Simulation summary

r²SCAN-D4//ωB97X-D3(BJ) predicts that the oxidative addition reaction RhCl(CO)2 + SiH2Cl2 → RhH(SiHCl2)Cl(CO)2 in the gas phase (remark: the same calculation in ωB97M-V missed its lab check on transition metals' reaction enthalpies) has a ΔH_r(T = 298 K) of -90.7 kJ/mol.
RPBE//PBE0-D3(BJ) gives the gas-phase reaction ScCp2Cl → ScCpCl + Cp (remark: not checked against measurements) a ΔH_r(T = 298 K) of 338.0 kJ/mol.
ωB97M-V//PBE0-D3(BJ) predicts that the gas-phase reaction PH2(NEtMe) → PH2(NHMe) + C2H4 (remark: not checked against measurements) has a 298 K reaction enthalpy of 77.4 kJ/mol, a Gibbs energy change on reaction at 298 K and 1 bar of 29 kJ/mol, a Gibbs energy change on reaction at 500 K and 1 bar of -5 kJ/mol and a Gibbs energy change on reaction at 700 K and 1 bar of -38 kJ/mol.
ωB97M-V//PBE0-D3(BJ) gives the gas-phase reaction NiI2 + SiH4 → NiHI + SiH3I (remark: not checked against measurements) a 298 K reaction enthalpy of 86.6 kJ/mol, a Gibbs energy change on reaction at 298 K and 1 bar of 76 kJ/mol, a Gibbs energy change on reaction at 500 K and 1 bar of 67 kJ/mol and a Gibbs energy change on reaction at 700 K and 1 bar of 57 kJ/mol.
ωB97M-V//PBE0-D3(BJ) gives the gas-phase reaction ZnMe(O2CH) → ZnHMe + CO2 (remark: not checked against measurements) a 298 K reaction enthalpy of 72.0 kJ/mol, a Gibbs energy change on reaction at 298 K and 1 bar of 36 kJ/mol, a Gibbs energy change on reaction at 500 K and 1 bar of 9 kJ/mol and a Gibbs energy change on reaction at 700 K and 1 bar of -19 kJ/mol.
PBE0-D3(BJ)//ωB97X-D3(BJ) predicts that the gas-phase ligand exchange Ru(C2H5)Cp(CO)2 + AlCl3 → Ru(C2H5)Cl(CO)2 + AlCpCl2 (remark: not checked against measurements) has a ΔH_r(T = 298 K) of 140.5 kJ/mol.
rev-vdW-DF2//PBE0-D3(BJ) predicts that the gas-phase reaction Al(CH3)F2 → Al(CH3)F + F (remark: not checked against measurements) has a ΔH_r(T = 298 K) of 661.0 kJ/mol.
r²SCAN-D4//ωB97X-D3(BJ) predicts that the formation of Ga(N(CH3)2)(CH3)2 and SiH3CH3 from Ga(CH3)3 and SiH3N(CH3)2 by gas-phase ligand exchange (remark: not checked against measurements) has a ΔH_r(T = 298 K) of -23.1 kJ/mol.
CCSD(T)//PBE0-D3(BJ) gives the gas-phase reaction In(NMe2)3 + HF → InF(NMe2)2 + HNMe2 (remark: not checked against measurements) a 298 K reaction enthalpy of -60.2 kJ/mol.
PW6B95-D3(BJ)//ωB97X-D3(BJ) gives the gas-phase oxidative addition Rh(C2H4)2(acac) + NH3 → RhH(C2H4)2(acac)(NH2) (acac: acetylacetonate) (remark: the same calculation in ωB97M-V missed its lab check on transition metals' reaction enthalpies) a ΔH_r(T = 298 K) of 120.6 kJ/mol.
PBE0-D3(BJ)//ωB97X-D3(BJ) predicts that the gas-phase oxidative addition IrH(CO)3 + SiH2Cl2 → IrH2(SiHCl2)(CO)3 (remark: the same calculation in ωB97M-V missed its lab check on transition metals' reaction enthalpies) has a ΔH_r(T = 298 K) of -133.2 kJ/mol.
PBE0-D3(BJ) gives the gas-phase reaction BMe2(NHiPr) → BHMe2 + HN=CMe2 (remark: not checked against measurements) a 298 K reaction enthalpy of 223.4 kJ/mol and a reaction entropy at 298 K and 1 bar of 184 J/(mol K).
r²SCAN-D4//ωB97X-D3(BJ) gives the gas-phase reaction Si(CH3)3(NHSi(CH3)3) + Si(OH)(CH3)(OSiH3)2 → Si(CH3)(OSiH3)2(OSi(CH3)3) + Si(CH3)3(NH2) (second reactant: a molecular model of a silanol beside a methyl; surface modeled: a low-k organosilicate) (remark: not checked against measurements) a ΔH_r(T = 298 K) of -62.7 kJ/mol.
r²SCAN-D4//PBE0-D3(BJ) gives the gas-phase reaction Ti(NMe2)3(NiPr2) → TiH(NMe2)3 + iPrN=CMe2 (remark: not checked against measurements) a 298 K reaction enthalpy of 164.3 kJ/mol.
CCSD(T)//ωB97X-D3(BJ) predicts that the gas-phase oxidative addition Ir(EtCp) + NH3 → IrH(EtCp)(NH2) (remark: the same calculation in ωB97M-V missed its lab check on transition metals' reaction enthalpies; strong spin-orbit coupling is left out) has a ΔH_r(T = 298 K) of -316.8 kJ/mol.
CCSD(T)//PBE0-D3(BJ) predicts that the gas-phase reaction Mn(Me-amd)2 + H2O → Mn(OH)(Me-amd) + HMe-amd (Me-amd: N,N'-dimethylacetamidinato) (remark: not checked against measurements) has a 298 K reaction enthalpy of 51.5 kJ/mol.